Calculated properties

DFT (PBEsol) run on cubic Cu (copper) (Fm-3m), foreign Ga atom on the (111) crystal face, substitutional Ga in the topmost Cu layer at the base of a close-packed step (type B, triangular microfacet), Ga–Ga spacing 7.6 Å along the step, unreconstructed vicinal (332) with 11.7 Å terraces finished: height above the unrelaxed step edge = -1.99 Å, offset from the unrelaxed step edge towards the lower terrace = 0.86 Å, shortest Ga-Cu distance = 2.48 Å